{"compound": "Nb1 O4 Y1 (001) surface", "space_group": "#13", "system": "5.3 Å film", "method": "DFT (PBE)", "surface energy [J/m2]": 0.7}
{"compound": "Ga1 In1 S3 (10-10) surface", "space_group": "#155", "system": "7.4 Å film", "method": "DFT (PBE)", "surface energy [J/m2]": 0.0}
{"compound": "Ag2 S1 (100) surface", "space_group": "#63", "system": "7.0 Å film", "method": "DFT-LDA", "remark": "doubtful: it includes the strain energy of another functional's geometry", "surface energy [J/m2]": 0.6}
{"compound": "Br1 Cl1 Tl2 (11-20) surface", "space_group": "#166", "system": "4.5 Å film", "method": "vdW-DF-C09", "surface energy [J/m2]": 0.2}
{"compound": "4H-Ag (0001) surface", "space_group": "#194", "system": "7.1 Å film", "experimental value": "Ag (Fm-3m): mean surface energy = 1.14 J/m² (crystal-vapor)", "method": "r2SCAN meta-GGA", "surface energy [J/m2]": 0.9}
{"compound": "zinc-blende BP", "space_group": "F-43m", "system": "(110) surface, 20.9 Å film", "method": "MACE-MPA-0 (machine-learned potential)", "surface energy [J/m2]": 1.7}
{"compound": "CoB", "space_group": "Pnma", "system": "(001) surface, 7.8 Å film", "method": "MACE-MPA-0 (machine-learned potential)", "surface energy [J/m2]": 2.6}
{"compound": "PdNiSi2", "space_group": "Pmc21", "system": "(010) surface, 11.9 Å film", "method": "DFT-LDA", "remark": "doubtful: it includes the strain energy of another functional's geometry", "surface energy [J/m2]": 2.2}
{"compound": "B2 CoAl (110) surface", "system": "10.1 Å film", "method": "MEAM (force field)", "surface energy [J/m2]": 1.8}
{"compound": "As1 Ge1 Hg1 N1 (11-20) surface", "space_group": "#156", "system": "7.7 Å film", "method": "PBEsol+D3(BJ)", "remark": "doubtful: it includes the strain energy of another functional's geometry", "surface energy [J/m2]": 0.7}
{"compound": "Bi2 Se3 (100) surface", "space_group": "#62", "system": "11.7 Å film", "method": "PET-MAD-S 1.6 (machine-learned potential)", "surface energy [J/m2]": 0.1}
{"compound": "rh-In2O3 (0001) surface", "system": "7.4 Å film", "method": "SevenNet-l3i5 (machine-learned potential)", "surface energy [J/m2]": 0.9}
{"compound": "AgReO4 scheelite (001) surface", "system": "14.5 Å film", "method": "r2SCAN meta-GGA", "surface energy [J/m2]": 0.3}
{"compound": "TaZrCu", "space_group": "I4mm", "system": "(100) surface, 7.2 Å film", "method": "PET-MAD-S 1.6 (machine-learned potential)", "surface energy [J/m2]": 2.3}
{"compound": "Al3 Ga1 Sb4 (11-20) surface", "space_group": "#160", "system": "8.7 Å film", "method": "BLYP+D3", "remark": "doubtful: it includes the strain energy of another functional's geometry", "surface energy [J/m2]": 0.7}
{"compound": "Ba1 I1 O2 Sc1 (100) surface", "space_group": "#63", "system": "12.1 Å film", "method": "r2SCAN+D3(BJ)-ATM", "remark": "doubtful: it includes the strain energy of another functional's geometry", "surface energy [J/m2]": 1.2}